MnPd$_{2}$Pt [P4/mmm, no. 123] | HISS | total magnetic moment per atom: 1.4 μB/atom
Ca$_{2}$MgTe$_{3}$ [P-3m1, no. 164] | PET-OMAD-S (machine-learned potential) | C$_{44}$: 31.86 GPa | Poisson's ratio (Hill): 0.239 | polycrystalline longitudinal elastic wave velocity v$_{l}$: 4.130 km/s | v$_{t}$ (polycrystal): 2.418 km/s | θ$_{D}$ from the mean sound velocity: 259.2 K
MgIn$_{2}$Se$_{4}$ [Fd-3m, no. 227] | MACE-MPA-0 (machine-learned potential) | volume: 27 Å³ per atom
MoW3O12 [P1] | DFT (PBEsol) (remark: doubtful) | m$_{h}$* (harmonic average over directions): 1.728 m₀